formula, symmetry, system, method, remark, enthalpy of formation [eV per atom]
CuCo4Ru2, No. 160, -, MACE-MPA-0 (machine-learned potential), -, 0.2
Rh4Ir, No. 87, -, optB88-vdW, doubtful: it includes the strain energy of another functional's geometry, 0.0
AlCoSrO6, No. 163, -, PBEsol, doubtful: two programs disagree under PBEsol, -1.7
LaBaPSe, No. 160, -, MACE-MPA-0+D3(BJ) (machine-learned potential), -, -1.7
BiCuTe3, No. 36, -, r2SCAN, -, -0.1
LaKSSe, No. 160, -, PBEsol, -, -1.9
MoTi4HfSi4, No. 83, -, r2SCAN, -, -0.8
PtZnAg8La10, No. 139, -, r2SCAN, -, -0.4
HgAs2, No. 33, -, HSE06, -, 0.0
Fe2Si8As3P5, P1, P1 order with 47% unlike pairs, PET-OMat-S (machine-learned potential), -, -0.2
ZrTaSTe3, P3m1, -, RPA@r2SCAN, -, -0.8
BiHg4Ca2Ba2Sb3, No. 8, -, optB88-vdW, doubtful: it includes the strain energy of another functional's geometry, -0.7
HgPbTe2, No. 123, -, vdW-DF2, -, 0.0
NiPdRu2SiGe3, No. 1, ordered P1 structure with 17% unlike-atom pairs, HSE06, doubtful: it includes the strain energy of another functional's geometry, -0.5
CoRh7, No. 225, -, mBEEF, not the ground state; doubtful: it includes the strain energy of another functional's geometry, 0.0
PbCoRuO6, No. 163, -, PBEsol, -, -1.0
ScIn2Te4, Imma, -, PBEsol, -, -0.5
Bi2In2Se5, No. 164, -, r2SCAN+rVV10, -, -0.5
GaCo6Fe5, No. 65, -, SOGGA, doubtful: it includes the strain energy of another functional's geometry, -0.1
FeLiSe2, No. 141, -, r2SCAN, doubtful: it includes the strain energy of another functional's geometry, -0.6
NiGe2F6, No. 12, -, r2SCAN+rVV10, doubtful: it includes the strain energy of another functional's geometry, -2.2
HfBa2OS3, No. 71, -, r2SCAN, -, -2.6
Fe3GeO4, No. 121, -, TM, not the ground state; doubtful: it includes the strain energy of another functional's geometry, -0.8
Cu6Pt5Ni3Co2, No. 1, ordered P1 structure with 47% unlike-atom pairs, HSE06, doubtful: it includes the strain energy of another functional's geometry, -0.2
Pt3PdGeSi3, No. 160, -, r2SCAN, -, -0.5
Cu4NiCo5, No. 156, -, SevenNet-0 (machine-learned potential), -, 0.1
Cr2MoTaC2, No. 6, -, r2SCAN, -, -0.1
SrGeBr6, No. 225, -, PBEsol, -, -1.0
BiSnAu, No. 107, -, rev-vdW-DF2, -, 0.0
SnTi3Se3Te5, No. 156, -, rev-vdW-DF2, -, -0.6
Ag4SnSiS6, Cm, -, r2SCAN, -, -0.4
ordered In0.25Ga0.375Al0.375As, No. 156, ordered P3m1 structure with 0% unlike-atom pairs, PET-MAD-S 1.6+D3(BJ) (machine-learned potential), -, -0.5